Calculated properties

reaction RuCp(CO)2* → RuCp(CO)* + CO* on Ru(10-11) by RPBE//rev-vdW-DF2 (remark: this method puts whole depositions too far uphill) => ΔE of reaction with adsorbates at infinite separation -0.55 eV
surface reaction AlH3Cl(ads) + MoOCl2(ads) → MoHOCl2(ads) + AlH2Cl(ads) on Mo(110) by RPBE//rev-vdW-DF2 (remark: this method puts whole depositions too far uphill; a bond is so stretched that an adsorbate may be little more than its pieces; a pose with a barely broken bond is lower) => ΔE of reaction with adsorbates at infinite separation -0.23 eV